First-principles data

Bi1 Mg3 Sb1 [P2_1/m] / r²SCAN+rVV10 / ω_max 304 cm-1 / highest Γ-point LO phonon wavenumber 300 cm-1 / ⟨ωph⟩ 155 cm-1 / Debye characteristic temperature from the first moment of the phonon spectrum 297 K / width of the widest forbidden frequency range between phonon bands 18 cm-1 / vibrational zero-point energy 28.8 meV/atom
LiI [Fm-3m] / r²SCAN+rVV10 / ω_max 313 cm-1 / highest Γ-point LO phonon wavenumber 287 cm-1 / ⟨ωph⟩ 127 cm-1 / Debye characteristic temperature from the first moment of the phonon spectrum 243 K / width of the widest forbidden frequency range between phonon bands 51 cm-1 / vibrational zero-point energy 23.5 meV/atom; vs measured: Debye temperature 177 K (NaCl structure, 298 K, from elastic constants, from room-temperature elastic constants)
Cr1 Nb2 O6 [C2/c] / r²SCAN+U / ω_max 919 cm-1 / highest Γ-point LO phonon wavenumber 913 cm-1 / ⟨ωph⟩ 372 cm-1 / Debye characteristic temperature from the first moment of the phonon spectrum 714 K / width of the widest forbidden frequency range between phonon bands 0 cm-1 / vibrational zero-point energy 69.2 meV/atom
α-P3N5 [C2/c] / DFT (r2SCAN) / ω_max 1537 cm-1 / highest Γ-point LO phonon wavenumber 1537 cm-1 / ⟨ωph⟩ 640 cm-1 / Debye characteristic temperature from the first moment of the phonon spectrum 1229 K / width of the widest forbidden frequency range between phonon bands 116 cm-1 / vibrational zero-point energy 119.1 meV/atom
Al3 C3 Er1 [P6_3/mmc] / DFT (r2SCAN) (remark: has imaginary modes; may be too low, without LO-TO splitting) / ω_max 859 cm-1
K1 O8 V3 [P2_1/m] / DFT (r2SCAN) / ω_max 1074 cm-1 / highest Γ-point LO phonon wavenumber 1074 cm-1 / ⟨ωph⟩ 399 cm-1 / Debye characteristic temperature from the first moment of the phonon spectrum 765 K / width of the widest forbidden frequency range between phonon bands 175 cm-1 / vibrational zero-point energy 74.1 meV/atom
F3 O2 Pd2 [C2/c] / DFT (r2SCAN) (remark: may be too low, without LO-TO splitting) / ω_max 634 cm-1
Sr2CrN3 [P-1] / DFT (r2SCAN) / ω_max 899 cm-1 / highest Γ-point LO phonon wavenumber 898 cm-1 / ⟨ωph⟩ 342 cm-1 / Debye characteristic temperature from the first moment of the phonon spectrum 656 K / width of the widest forbidden frequency range between phonon bands 129 cm-1 / vibrational zero-point energy 63.6 meV/atom